Relaxed structures from a DFT study of an Al vacancy near the interface of Al2O3 on Al0.25Ga0.75N(0001)

They can include metastable forms and reference structures, such as a clean host or a free molecule. Learned potentials proposed many of the starting structures, and made any amorphous part.

A periodic cell (Al70Ga56H4N75O79, charge +1), relaxed in r2SCAN:
284
Lattice="11.4785 0 0 -0.4415 11.47 0 -0.3357 -0.4538 23.5157" pbc="T T T"
N 3.519 0.9 0.015
N 5.605 3.193 0.028
N 2.548 4.016 0.108
N 10.981 4.809 0.12
N 7.882 5.499 0.078
N 0.831 10.108 0.068
N 0.377 1.698 0.194
N 8.754 2.405 0.153
N 4.746 6.305 0.197
N 6.953 8.6 0.196
N 6.563 0.175 0.316
N 1.762 7.097 0.281
N 10.073 7.851 0.313
N 3.978 9.344 0.284
N 9.142 10.942 0.305
Al 5.201 1.47 0.721
Ga 2.202 2.199 0.707
Ga 7.381 3.728 0.694
Ga 10.501 3.024 0.753
Ga 4.338 4.484 0.753
Ga 1.248 5.27 0.804
Ga 9.605 6.016 0.814
Ga 6.568 6.77 0.782
Al 3.515 7.583 0.845
Ga 0.379 8.368 0.846
Ga 2.589 10.641 0.763
Ga 10.978 11.355 0.796
Al 8.31 0.728 0.873
Ga 8.703 9.107 0.882
Al 5.7 9.849 0.867
N 5.188 1.417 2.66
N 2.159 2.197 2.686
N 10.522 2.996 2.709
N 7.409 3.744 2.691
N 4.324 4.508 2.717
N 6.537 6.813 2.738
N 3.411 7.574 2.735
N 2.562 10.692 2.734
N 8.255 0.703 2.753
N 1.248 5.324 2.758
N 9.623 6.035 2.772
N 0.402 8.328 2.797
N 8.742 9.111 2.806
N 5.682 9.912 2.754
N 10.955 11.395 2.751
Al 6.516 0.21 3.331
Al 3.456 0.971 3.31
Ga 0.375 1.728 3.339
Ga 5.646 3.217 3.316
Ga 2.556 4 3.339
Ga 4.766 6.297 3.347
Ga 3.888 9.38 3.329
Ga 8.744 2.493 3.356
Ga 10.96 4.771 3.385
Ga 7.842 5.521 3.362
Al 1.692 7.062 3.363
Ga 10.075 7.827 3.378
Ga 6.972 8.592 3.398
Ga 0.81 10.137 3.382
Ga 9.165 10.911 3.382
N 6.527 0.213 5.231
N 3.412 0.957 5.218
N 0.308 1.76 5.305
N 8.78 2.501 5.322
N 5.641 3.245 5.276
N 2.538 4.012 5.296
N 7.807 5.573 5.322
N 4.796 6.338 5.308
N 1.66 7.058 5.264
N 10.028 7.864 5.343
N 3.85 9.413 5.289
N 9.156 10.863 5.348
N 10.923 4.74 5.352
N 7.004 8.579 5.355
N 0.812 10.155 5.362
Al 2.572 10.697 5.824
Ga 11.352 -0.024 5.907
Ga 8.276 0.711 5.941
Ga 5.181 1.461 5.898
Ga 2.098 2.228 5.943
Al 10.497 2.994 5.949
Ga 7.406 3.761 5.917
Ga 4.315 4.532 5.895
Ga 9.595 6.051 5.931
Al 6.524 6.832 5.92
Ga 3.425 7.597 5.891
Ga 0.339 8.32 5.901
Al 8.733 9.113 5.946
Ga 5.66 9.898 5.881
Ga 1.219 5.284 5.962
N 2.561 10.71 7.719
N 5.166 1.468 7.84
N 4.249 4.53 7.838
N 6.507 6.847 7.821
N 3.403 7.666 7.841
N 5.602 9.907 7.825
N -0.087 -0.009 7.923
N 8.284 0.732 7.914
N 2.03 2.269 7.91
N 10.48 2.941 7.864
N 7.419 3.736 7.868
N 1.229 5.288 7.943
N 9.596 6.058 7.884
N 0.333 8.35 7.912
N 8.75 9.134 7.859
Ga 0.822 10.158 8.114
Al 3.811 9.468 8.3
Ga 5.608 3.258 8.448
Ga 4.712 6.344 8.416
Ga 6.483 0.223 8.53
Al 0.318 1.736 8.544
Al 8.724 2.495 8.465
Al 2.542 4.009 8.481
Ga 10.885 4.759 8.508
Ga 7.81 5.55 8.477
Ga 10.036 7.826 8.543
Ga 6.947 8.656 8.455
Ga 9.177 10.913 8.544
Ga 3.4 0.985 8.561
Ga 1.674 7.106 8.578
N 4.144 9.877 10.13
N 8.737 2.539 10.346
N 4.672 6.32 10.341
N 3.202 9.067 10.255
N 3.374 1.012 10.439
N 5.575 3.301 10.373
N 2.584 4.031 10.384
N 7.747 5.575 10.429
N 6.939 8.739 10.415
N 6.505 0.304 10.527
N 0.247 1.718 10.493
N 10.796 4.723 10.488
N 10.024 7.785 10.5
N 9.201 10.909 10.523
N 1.529 7.002 10.571
Ga 1.142 5.162 10.924
Ga 6.413 6.888 10.938
Ga 2.087 2.223 11.024
Al 10.399 2.98 11.05
Ga 7.334 3.753 10.963
Al 4.332 4.563 10.972
Ga 8.272 0.799 11.071
Ga 5.046 1.554 11.064
Ga 8.745 9.12 11.073
Al 5.753 10.036 11.103
Ga 9.464 6.009 11.195
Ga 3.311 7.386 11.216
Ga 11.225 0.062 11.421
Ga 0.215 8.156 11.382
O 0.477 10.013 11.81
H 8.427 0.802 12.607
O 4.718 4.738 12.681
O 6.472 7.293 12.712
O 7.249 3.33 12.781
O 1.105 4.898 12.754
O 5.251 9.816 12.765
O 4.617 2.023 12.945
O 1.793 2.283 12.932
O 10.346 2.938 12.873
O 9.046 8.853 12.917
O 8.926 6.068 13.041
O 3.744 7.295 12.966
O 0.113 7.697 13.227
O -0.159 0.147 13.441
O 2.577 11.182 13.422
Al 7.999 7.542 13.55
Al 0.918 10.58 13.503
Al 0.523 3.418 13.61
Al 8.672 2.777 13.749
Al 5.553 3.413 13.693
Al 3.112 1.509 13.84
Al 5.201 8.115 13.781
Al 0.817 6.213 13.89
Al 4.198 10.622 13.922
Al 3.978 5.722 14.041
Al 10.362 8.78 14.269
O 8.59 1.204 14.68
O 11.022 5.312 14.679
Al 9.253 5.615 14.835
O 2.333 6.076 14.78
O 6.929 8.434 14.774
Al 10.161 0.319 14.881
O 5.199 0.488 14.915
O 4.325 4.103 14.947
O 4.237 9.235 14.944
O 5.076 6.721 15
O 0.529 9.604 14.959
O 6.6 2.839 15.113
O 8.975 3.862 15.058
O 9.537 7.46 15.133
O 9.368 10.09 15.167
O 0.909 3.335 15.312
Al 6.866 1.05 15.444
O 7.492 5.76 15.537
O 2.635 1.204 15.554
Al 7.884 9.463 15.883
Al 6.474 7.136 16.08
O 10.915 1.172 16.244
Al 7.484 4.023 16.214
Al -0.11 4.684 16.334
O 6.953 10.867 16.26
Al 4.356 0.9 16.537
Al 1.127 1.961 16.485
Al 2.282 6.386 16.517
Al 4.413 4.064 16.689
O 2.428 8.159 16.677
Al 3.999 9.048 16.656
Al 0.934 9.183 16.722
O 9.67 5.586 16.96
O 0.675 6.089 16.973
O 7.926 8.111 17.044
O 6.117 1.33 17.104
Al 9.594 7.386 17.081
O 10.788 8.775 17.24
O 3.882 2.493 17.293
O 5.273 7.924 17.265
O 3.933 10.709 17.348
O 6.025 4.471 17.362
O 3.293 5.262 17.417
O -0.071 3.318 17.483
Al 9.913 2.141 17.579
O 8.592 3.391 17.581
Al 7.185 0.21 17.834
O 8.785 0.801 18.128
O 1.629 1.41 18.163
O 1.568 9.848 18.307
Al 9.103 4.841 18.546
O 9.82 7.278 18.929
Al 3.343 2.307 18.981
Al 5.078 7.586 18.99
Al 10.326 9.165 18.981
Al 1.557 -0.079 19.135
O 5.982 10.71 19.094
O -0.588 10.906 19.139
Al 5.935 4.556 19.183
O 3.759 8.768 19.238
O 10.551 1.994 19.311
Al 0.308 3.285 19.308
O 2.133 3.655 19.294
Al 2.932 5.284 19.304
O 8.735 9.977 19.267
Al 4.163 10.602 19.258
O 4.685 5.933 19.424
O 1.712 6.617 19.368
Al 9.869 0.335 19.481
O 3.503 0.543 19.525
O 10.689 4.798 19.461
Al 1.968 8.417 19.533
O 4.849 3.207 19.646
O 7.633 5 19.589
Al -0.157 6.568 19.664
Al 7.155 9.572 19.734
O 6.527 7.989 19.82
O 0.194 8.484 19.992
O 1.626 -0.34 21.016
O 9.28 0.532 21.203
O 6.754 1.993 21.222
O 0.528 3.431 21.217
O 3.036 5.079 21.222
O 4.054 10.534 21.222
O 3.403 2.215 21.419
O 5.855 4.706 21.427
O 10.851 6.264 21.433
O 2.106 8.611 21.365
Al 3.228 0.381 21.547
Al 5.271 2.855 21.473
O 8.985 3.746 21.487
Al 7.653 5.038 21.548
O 7.254 9.67 21.506
O 8.05 6.833 21.605
O 4.853 7.586 21.611
O 10.055 9.198 21.637
Al 0.509 9.517 21.628
Al 2.234 3.565 21.732
Al 10.633 4.447 21.719
Al 8.369 2.032 21.776
Al 4.499 5.834 21.834
Al 6.657 7.988 21.771
Al 3.712 8.94 21.941
Al 9.668 7.454 21.991
Al 8.774 10.402 21.992
H 0.035 1.233 22.688
H 6.253 -0.308 22.806
H 1.398 6.662 22.775

A periodic cell (Al70Ga56H4N75O79, charge +1), relaxed in r2SCAN:
284
Lattice="11.4785 0 0 -0.4415 11.47 0 -0.3357 -0.4538 23.5157" pbc="T T T"
N 3.501 0.9 0.013
N 5.596 3.19 0.062
N 2.544 4.01 0.123
N 10.958 4.812 0.103
N 7.86 5.507 0.105
N 0.809 10.107 0.059
N 0.363 1.695 0.19
N 8.734 2.408 0.167
N 4.727 6.304 0.203
N 6.93 8.604 0.198
N 6.542 0.172 0.317
N 1.743 7.091 0.274
N 10.046 7.862 0.345
N 3.951 9.341 0.256
N 9.118 10.938 0.325
Al 5.18 1.461 0.722
Ga 2.189 2.189 0.707
Ga 10.489 3.025 0.736
Ga 7.366 3.727 0.691
Ga 2.57 10.636 0.746
Ga 4.328 4.481 0.754
Ga 1.226 5.261 0.785
Ga 9.593 6.013 0.805
Ga 6.546 6.774 0.777
Al 3.493 7.583 0.83
Ga 0.366 8.365 0.839
Ga 10.961 11.35 0.793
Al 8.287 0.726 0.877
Ga 8.672 9.11 0.895
Al 5.668 9.845 0.853
N 5.17 1.387 2.669
N 2.15 2.162 2.69
N 10.513 2.966 2.698
N 7.397 3.72 2.698
N 4.315 4.481 2.723
N 1.236 5.293 2.746
N 6.524 6.792 2.741
N 3.397 7.551 2.723
N 5.659 9.887 2.742
N 2.55 10.663 2.713
N 10.945 11.367 2.742
N 8.238 0.679 2.757
N 9.614 6.008 2.768
N 0.393 8.302 2.786
N 8.723 9.088 2.818
Al 6.5 0.177 3.326
Al 3.438 0.924 3.318
Ga 0.362 1.693 3.336
Ga 8.737 2.466 3.345
Ga 5.634 3.182 3.307
Ga 2.542 3.965 3.322
Ga 7.834 5.496 3.348
Ga 4.748 6.273 3.333
Al 1.679 7.033 3.348
Ga 3.865 9.357 3.324
Ga 10.951 4.737 3.369
Ga 10.069 7.803 3.363
Ga 6.949 8.575 3.39
Ga 0.806 10.11 3.375
Ga 9.161 10.889 3.38
N 6.516 0.157 5.226
N 3.398 0.874 5.238
N 1.653 7.004 5.245
N 0.3 1.702 5.297
N 8.775 2.453 5.309
N 5.64 3.19 5.272
N 2.535 3.952 5.283
N 10.917 4.682 5.334
N 7.806 5.519 5.308
N 4.789 6.284 5.294
N 10.024 7.812 5.322
N 6.981 8.536 5.345
N 3.835 9.361 5.282
N 0.818 10.102 5.329
N 9.159 10.817 5.337
Ga 11.377 -0.103 5.929
Ga 8.274 0.658 5.916
Ga 5.169 1.401 5.879
Ga 2.086 2.163 5.919
Al 10.494 2.933 5.939
Ga 7.409 3.708 5.908
Ga 4.31 4.477 5.871
Ga 1.212 5.227 5.932
Ga 9.599 6 5.91
Al 6.521 6.78 5.892
Ga 3.415 7.548 5.869
Ga 0.341 8.294 5.896
Al 8.724 9.062 5.911
Ga 5.629 9.847 5.885
Al 2.547 10.608 5.89
N 5.155 1.399 7.827
N 4.257 4.447 7.815
N 6.52 6.766 7.784
N 3.409 7.562 7.811
N 0.336 8.253 7.844
N 8.74 9.053 7.812
N 5.586 9.84 7.834
N 2.565 10.565 7.804
N -0.077 -0.091 7.887
N 8.269 0.668 7.88
N 2.037 2.18 7.895
N 10.479 2.867 7.853
N 7.427 3.661 7.862
N 1.233 5.18 7.908
N 9.602 5.971 7.857
Ga 5.617 3.186 8.426
Ga 4.736 6.261 8.382
Ga 6.946 8.574 8.425
Al 3.853 9.307 8.413
Ga 6.486 0.152 8.5
Ga 3.388 0.88 8.493
Al 0.309 1.646 8.516
Al 8.731 2.41 8.466
Al 2.554 3.921 8.452
Ga 10.892 4.678 8.504
Ga 7.823 5.481 8.466
Ga 1.67 7.001 8.491
Ga 10.047 7.753 8.487
Ga 0.804 10.047 8.463
Ga 9.176 10.84 8.475
N 4.744 6.218 10.29
N 4.014 9.147 10.255
N 0.629 9.892 10.347
N 3.403 1.062 10.4
N 8.746 2.416 10.355
N 5.601 3.226 10.352
N 2.617 3.938 10.357
N 7.79 5.488 10.415
N 10.029 7.696 10.432
N 6.919 8.639 10.359
N 9.175 10.82 10.422
N 6.438 0.161 10.48
N 0.258 1.617 10.467
N 10.85 4.641 10.479
N 1.673 6.962 10.464
Ga 1.203 5.146 10.905
Ga 7.379 3.671 10.956
Al 4.355 4.499 10.965
Ga 6.461 6.803 10.951
Ga 3.458 7.505 11.049
Ga 8.724 9.048 11.003
Al 5.571 9.86 11.007
Ga 8.26 0.642 11.073
Ga 5.122 1.49 11.084
Ga 2.018 2.189 11.054
Al 10.425 2.875 11.059
Ga -0.518 11.219 11.122
Ga 9.516 5.948 11.199
Ga 0.324 8.182 11.165
H 8.324 0.582 12.612
O 4.787 4.731 12.646
O 1.179 4.928 12.727
O 6.518 7.268 12.71
O 5.254 9.823 12.732
O 7.295 3.297 12.776
O 3.813 7.303 12.835
O 8.972 8.84 12.812
O -0.298 10.45 12.845
O 4.68 2.03 12.906
O 1.819 2.351 12.935
O 10.38 2.93 12.876
O 8.968 6.04 13.012
O 0.188 7.757 13.016
O 3.027 -0.226 13.409
Al 8.051 7.537 13.57
Al 5.61 3.432 13.695
Al 0.516 3.504 13.672
Al 5.224 8.153 13.725
Al 3.171 1.575 13.798
Al 8.731 2.824 13.772
Al 0.86 6.309 13.803
Al 4.217 10.648 13.893
Al 4.015 5.767 13.966
Al 10.445 9.006 13.958
Al 0.931 10.885 14.047
O -0.368 5.305 14.595
O 8.642 1.26 14.659
O 2.379 6.153 14.71
O 6.935 8.516 14.739
O 0.425 0.687 14.807
Al 9.341 5.672 14.819
O 5.351 0.455 14.88
O 4.333 4.135 14.896
O 4.22 9.248 14.907
O 5.089 6.768 14.961
O 9.611 7.579 14.978
O 6.634 2.9 15.134
O 9.005 3.925 15.065
O 0.67 9.49 15.092
O 9.432 10.183 15.075
Al 10.162 0.442 15.247
O 0.845 3.311 15.4
Al 6.952 1.089 15.454
O 2.852 1.248 15.505
O 7.526 5.856 15.466
Al 7.962 9.526 15.81
Al 6.496 7.215 16.037
Al 7.509 4.137 16.207
Al 0.996 1.714 16.281
Al -0.085 4.723 16.333
O 7.169 10.974 16.355
Al 4.422 0.929 16.482
Al 2.325 6.408 16.455
Al 4.413 4.097 16.64
Al 4.026 9.078 16.621
O 10.585 1.313 16.688
O 9.717 5.686 16.805
O 2.509 8.143 16.77
Al 0.96 9.085 16.784
O 0.692 6.198 16.865
Al 9.641 7.464 16.942
O 7.98 8.163 16.968
O 6.143 1.348 17.082
O 3.961 2.524 17.277
O 6.008 4.575 17.309
O 5.311 7.975 17.252
O 10.773 8.807 17.306
O 3.936 10.73 17.33
O 3.272 5.261 17.394
O -0.217 3.554 17.63
O 8.53 3.661 17.671
Al 9.79 2.393 17.839
Al 7.196 0.289 17.91
O 1.616 1.341 17.968
O 1.554 9.833 18.354
O 8.612 1.071 18.48
Al 9.12 5.196 18.566
Al 3.359 2.33 18.909
O 9.745 7.094 18.859
Al 5.075 7.609 18.969
Al 10.296 9.259 18.976
Al 1.544 -0.041 19.088
Al 5.938 4.597 19.121
O 5.938 10.736 19.1
O 8.701 10.027 19.237
Al 4.12 10.618 19.233
O -0.61 10.959 19.176
Al 0.305 3.385 19.346
O 2.142 3.633 19.284
Al 2.922 5.289 19.283
O 3.752 8.773 19.272
O 4.671 5.954 19.407
O 1.673 6.607 19.377
Al 9.875 0.432 19.545
O 3.453 0.584 19.506
O 10.604 2.07 19.466
Al 1.947 8.411 19.523
O 4.867 3.236 19.626
O 10.637 4.853 19.627
O 7.583 5.123 19.616
Al -0.184 6.608 19.723
Al 7.125 9.617 19.734
O 6.514 8.023 19.822
O 0.115 8.469 19.962
O 1.604 -0.315 21.012
O 0.555 3.512 21.249
O 3.033 5.09 21.212
O 4.011 10.556 21.207
O 9.291 0.553 21.271
O 6.723 1.978 21.264
O 2.055 8.62 21.346
O 3.429 2.236 21.448
Al 3.203 0.404 21.538
Al 5.256 2.875 21.451
O 8.936 3.774 21.51
O 5.831 4.707 21.474
Al 7.622 5.067 21.522
O 10.851 6.343 21.501
O 7.234 9.695 21.509
O 8.032 6.86 21.634
O 4.835 7.594 21.616
O 10.027 9.226 21.64
Al 0.479 9.547 21.618
Al 2.247 3.58 21.745
Al 10.604 4.493 21.665
Al 8.35 2.052 21.782
Al 4.486 5.844 21.834
Al 6.634 8.011 21.761
Al 3.676 8.949 21.902
Al 9.64 7.492 22.031
Al 8.749 10.421 22.014
H 0.025 1.226 22.683
H 6.234 -0.3 22.806
H 1.365 6.658 22.768

A periodic cell (Al70Ga56H4N75O79, net moment 1 μB), relaxed in r2SCAN:
284
Lattice="11.4785 0 0 -0.4415 11.47 0 -0.3357 -0.4538 23.5157" pbc="T T T"
N 3.508 0.884 0.03
N 5.594 3.173 0.023
N 8.739 2.389 0.149
N 2.534 3.996 0.126
N 10.967 4.792 0.135
N 7.865 5.482 0.066
N 0.819 10.094 0.065
N 0.367 1.685 0.201
N 4.732 6.284 0.196
N 6.944 8.586 0.201
N 6.553 0.161 0.323
N 1.752 7.082 0.281
N 10.062 7.841 0.307
N 3.974 9.328 0.286
N 9.134 10.929 0.305
Al 5.19 1.455 0.741
Ga 2.189 2.179 0.741
Ga 7.364 3.714 0.702
Ga 10.487 3.004 0.771
Ga 4.33 4.463 0.768
Ga 1.236 5.259 0.825
Ga 9.587 6.008 0.823
Ga 6.556 6.756 0.791
Ga 2.579 10.621 0.779
Ga 10.969 11.342 0.813
Al 8.3 0.712 0.886
Al 3.503 7.568 0.856
Ga 0.368 8.355 0.857
Ga 8.696 9.096 0.898
Al 5.69 9.834 0.885
N 5.171 1.405 2.671
N 2.147 2.181 2.706
N 10.511 2.981 2.717
N 7.395 3.735 2.69
N 4.313 4.497 2.72
N 6.524 6.805 2.735
N 3.396 7.567 2.738
N 2.547 10.681 2.729
N 8.245 0.69 2.759
N 1.236 5.319 2.767
N 9.609 6.032 2.772
N 0.39 8.32 2.792
N 8.734 9.105 2.814
N 5.667 9.902 2.76
N 10.944 11.384 2.752
Al 6.505 0.199 3.348
Al 3.44 0.947 3.345
Ga 5.631 3.204 3.333
Ga 0.36 1.706 3.373
Ga 8.728 2.482 3.368
Ga 2.544 3.99 3.355
Ga 10.945 4.762 3.393
Ga 7.828 5.514 3.372
Ga 4.752 6.292 3.359
Al 1.675 7.063 3.386
Ga 10.071 7.824 3.407
Ga 6.961 8.587 3.412
Ga 3.867 9.377 3.358
Ga 0.8 10.128 3.408
Ga 9.163 10.904 3.415
N 6.514 0.209 5.235
N 3.391 0.927 5.249
N 0.292 1.739 5.327
N 8.762 2.498 5.321
N 5.624 3.235 5.281
N 2.524 4.007 5.298
N 10.906 4.733 5.346
N 7.793 5.57 5.321
N 4.785 6.336 5.304
N 1.637 7.07 5.277
N 3.821 9.42 5.298
N 0.801 10.15 5.348
N 10.026 7.868 5.359
N 6.988 8.578 5.354
N 9.158 10.863 5.368
Ga 5.161 1.445 5.92
Al 10.482 2.985 5.949
Ga 7.389 3.758 5.924
Ga 4.302 4.532 5.9
Ga 9.585 6.054 5.936
Al 6.51 6.835 5.926
Ga 3.411 7.606 5.909
Ga 5.628 9.895 5.904
Al 2.523 10.671 5.928
Ga 11.377 -0.065 5.998
Ga 8.263 0.703 5.953
Ga 2.086 2.218 5.959
Ga 1.203 5.291 5.96
Ga 0.338 8.362 5.981
Al 8.718 9.112 5.96
N 4.24 4.532 7.834
N 6.497 6.853 7.819
N 3.4 7.659 7.832
N 5.576 9.908 7.819
N 2.493 10.678 7.806
N 8.258 0.742 7.916
N 5.144 1.463 7.857
N 2.02 2.276 7.912
N 10.456 2.949 7.854
N 7.397 3.741 7.869
N 1.21 5.284 7.924
N 9.576 6.058 7.879
N 0.321 8.373 7.949
N 8.727 9.14 7.862
N -0.081 -0.027 7.973
Ga 5.586 3.253 8.449
Ga 4.699 6.355 8.416
Ga 6.454 0.203 8.544
Al 0.3 1.74 8.512
Al 8.704 2.502 8.461
Al 2.529 4.019 8.463
Ga 10.872 4.764 8.495
Ga 7.792 5.558 8.476
Ga 10.025 7.833 8.533
Ga 6.917 8.674 8.462
Al 3.779 9.454 8.453
Ga 9.163 10.927 8.533
Ga 3.375 0.946 8.583
Ga 1.67 7.115 8.553
Ga 0.822 10.135 8.62
N 4.149 9.939 10.187
N 8.722 2.574 10.341
N 4.673 6.333 10.334
N 3.087 9.104 10.285
N 5.559 3.313 10.377
N 2.571 4.085 10.36
N 7.73 5.589 10.43
N 6.936 8.758 10.421
N 6.508 0.33 10.543
N 3.339 1.084 10.458
N 0.234 1.769 10.461
N 10.78 4.737 10.477
N 1.514 6.996 10.524
N 9.984 7.781 10.494
N 9.14 10.956 10.52
O 0.422 10.055 10.603
Ga 1.124 5.2 10.887
Ga 6.4 6.919 10.92
Ga 5.037 1.546 11.028
Ga 2.059 2.301 10.963
Al 10.389 2.999 11.029
Ga 7.315 3.775 10.951
Al 4.321 4.595 10.951
Ga 8.732 9.151 11.037
Ga 8.263 0.828 11.063
Ga 3.3 7.468 11.147
Al 5.697 10.046 11.089
Ga 11.3 0.025 11.189
Ga 9.452 6.032 11.164
Ga 0.245 8.245 11.189
H 8.472 0.942 12.592
O 4.707 4.749 12.668
O 1.087 5.03 12.732
O 6.471 7.317 12.706
O 7.247 3.387 12.793
O 5.314 9.861 12.814
O 1.786 2.431 12.879
O 10.367 2.987 12.868
O 3.753 7.314 12.923
O 9.043 8.939 12.902
O 4.654 2.02 12.972
O 8.936 6.138 13.039
O 0.181 7.936 13.15
O 3.046 -0.232 13.415
O -0.08 -0.031 13.452
Al 8.006 7.619 13.496
Al 0.523 3.555 13.588
Al 3.087 1.595 13.713
Al 8.696 2.825 13.703
Al 5.559 3.442 13.675
Al 5.187 8.147 13.743
Al 0.82 6.382 13.829
Al 4.212 10.665 13.917
Al 3.963 5.768 13.994
Al 10.407 8.901 14.205
Al 1.053 11.108 14.296
O 8.584 1.247 14.652
O -0.431 5.441 14.66
Al 10.129 0.34 14.821
Al 9.264 5.687 14.808
O 2.32 6.145 14.761
O 6.945 8.451 14.771
O 4.291 4.112 14.911
O 4.213 9.263 14.943
O 5.212 0.496 15.009
O 8.988 3.914 15.023
O 5.068 6.749 14.985
O 6.582 2.857 15.137
O 9.59 7.552 15.124
O 2.085 1.066 15.25
O 0.611 9.677 15.197
O 9.393 10.129 15.178
O 0.876 3.427 15.304
Al 6.93 1.084 15.446
O 7.504 5.785 15.562
Al 7.924 9.457 15.865
Al 6.476 7.156 16.051
O 10.817 1.221 16.205
Al 7.501 4.05 16.196
Al -0.121 4.735 16.311
O 7 10.874 16.255
Al 0.983 2.003 16.448
Al 2.299 6.342 16.51
Al 4.421 4.002 16.637
Al 4.019 9.003 16.643
Al 4.652 0.81 16.691
O 2.473 8.104 16.765
O 9.689 5.619 16.933
Al 0.963 9.109 16.852
O 0.698 6.088 17.018
O 7.941 8.132 17.048
O 3.857 2.348 17.123
Al 9.606 7.414 17.07
O 6.269 1.345 17.18
O 6.011 4.421 17.34
O 5.295 7.91 17.271
O 10.798 8.757 17.329
O 3.288 5.172 17.391
O 3.995 10.654 17.39
O -0.085 3.328 17.465
Al 9.892 2.174 17.594
O 8.601 3.435 17.575
Al 7.284 0.143 17.862
O 1.634 1.352 18.066
O 8.832 0.811 18.159
O 1.615 9.81 18.385
Al 9.098 4.913 18.537
Al 3.285 2.253 18.861
O 9.789 7.229 18.952
Al 5.091 7.556 18.994
Al 10.311 9.136 19.044
Al 1.577 -0.095 19.135
O 6.003 10.685 19.108
O 2.116 3.606 19.23
Al 5.918 4.52 19.157
O -0.569 10.877 19.177
O 10.593 1.99 19.311
Al 0.295 3.316 19.305
Al 2.943 5.225 19.291
O 3.788 8.734 19.295
O 8.728 9.979 19.256
Al 4.174 10.563 19.312
O 10.684 4.799 19.436
O 4.68 5.903 19.391
O 1.731 6.571 19.401
Al 9.907 0.338 19.5
O 3.502 0.528 19.489
O 4.79 3.171 19.56
O 7.611 4.994 19.574
Al 1.993 8.367 19.576
Al -0.152 6.545 19.672
Al 7.165 9.534 19.745
O 6.537 7.955 19.828
O 0.201 8.432 20.009
O 1.636 -0.347 21.024
O 9.278 0.524 21.205
O 6.74 1.989 21.188
O 0.537 3.455 21.208
O 3.051 5.018 21.203
O 4.047 10.53 21.233
O 3.405 2.192 21.438
O 5.832 4.663 21.392
O 10.839 6.236 21.438
O 2.109 8.599 21.387
Al 5.242 2.827 21.45
O 8.98 3.73 21.478
Al 7.637 5.015 21.539
O 7.255 9.646 21.51
Al 3.218 0.373 21.587
O 8.043 6.809 21.605
O 4.852 7.553 21.613
O 10.042 9.185 21.606
Al 0.513 9.506 21.642
Al 8.349 2.021 21.778
Al 2.232 3.534 21.766
Al 10.625 4.431 21.753
Al 4.491 5.801 21.844
Al 6.655 7.964 21.789
Al 9.66 7.434 21.991
Al 3.72 8.919 21.953
Al 8.768 10.393 22.001
H 0.031 1.219 22.695
H 6.242 -0.32 22.813
H 1.384 6.644 22.776
